Formula  Space group  Theory  Result
tetragonal Ge1 Nd1 Ru1  P4/nmm  r²SCAN  unscreened plasma energy of free electrons 3.18 eV; least unscreened plasma energy over polarisations 3.06 eV; lowest plasmon 14.88 eV; sunlight absorbed by an opaque piece 50 %; daylight through a 10 nm film 24 %; width of hyperbolic range 0.00 eV
BiIrTe  P213  HSE06  calculated band gap 0.98 eV
orthorhombic Ni1 O5 Ra1 Y2  Immm  r²SCAN+U  field gradient Vzz (Ra) -29.9 ×10²¹ V/m²; field gradient's asymmetry (Ra) 0.68; field gradient Vzz (Y) -5.59 ×10²¹ V/m²; field gradient's asymmetry (Y) 0.62; field gradient Vzz (Ni) -12.8 ×10²¹ V/m²; field gradient's asymmetry (Ni) 0.04
monoclinic As1 Ga1 O6 Zn2  C2/c  r²SCAN  electrons per atom (filled shells, Zn 3d) 9.9; band centre from the valence band top (filled shells, Zn 3d) -4.07 eV; electrons per atom (filled shells, Ga 4s) 0.5; band centre from the valence band top (filled shells, Ga 4s) -5.91 eV; electrons per atom (filled shells, Ga 4p) 0.7; band centre from the valence band top (filled shells, Ga 4p) -3.96 eV
monoclinic Ag2 Br8 Te1 Tl1  P2/m  r²SCAN+rVV10  absorption of a small sphere in water (400 to 700 nm) 13 μm²/μm³; absorption of a small sphere in water (700 to 1350 nm) 4.9 μm²/μm³
rhombohedral Cl9 S1 Sb1  R-3m  r²SCAN+rVV10 shifted to the HSE06 gap  refractive index at 589 nm (across c) 2.02; refractive index at 589 nm (along c) 1.95
rhombohedral O6 Sb1 Sr2 Zn1  R-3  r²SCAN  interband ε2 (3 eV) 0.05; interband ε2 (5 eV) 1.0
triclinic Cl6 Hg1 In2 Zn2  P-1  r²SCAN+rVV10  mean Bader charge (Hg) 0.00 e; mean Bader charge (Zn) 1.18 e; mean Bader charge (In) 0.79 e; mean Bader charge (Cl) -0.65 e
monoclinic Cl8 K4 Tl3  C2/m  r²SCAN+rVV10  resistivity times mean free path along worst axis 95.4 ×10⁻¹⁶ Ω m²
tetragonal Ga1 Ni2 Ti2  P4_2/mnm  r²SCAN  field gradient Vzz (Ni) 2.82 ×10²¹ V/m²; field gradient's asymmetry (Ni) 0.60; quadrupole coupling size (Ni) 11.0 MHz; highest NQR line (Ni) 5.83 MHz; field gradient Vzz (Ga) 7.16 ×10²¹ V/m²; field gradient's asymmetry (Ga) 0.00
Hf3MnB7  Cmcm  r²SCAN  mean Bader charge (Hf) 1.68 e; mean Bader charge (Mn) 0.63 e; mean Bader charge (B) -0.81 e
tetragonal Ni2 Pt1 Sc5  I4/mcm  r²SCAN  interband ε2 (0.5 eV) 73; interband ε2 (0.75 eV) 56; interband ε2 (1 eV) 35; interband ε2 (1.25 eV) 29; interband ε2 (1.5 eV) 21; interband ε2 (2 eV) 15